DFT results

formula  case  functional  remark  total IR int. of their str. modes (before step, out-of-plane E-field) [km/mol]
alpha-cristobalite SiO$_{2}$ (101) surface carrying 4.9 × 10¹⁴ single silanols/cm²  those unreacted O-H bonds that were held in place (4 per cell) around the step O-HfI3* + H2S → O-HfI2(SH)* + HI (earlier: HfI4 binds at O-H and loses I as HI), simulation cell of 1.6 nm²  finite-field PBEsol  not checked against measurements; each bond is taken as a local mode  253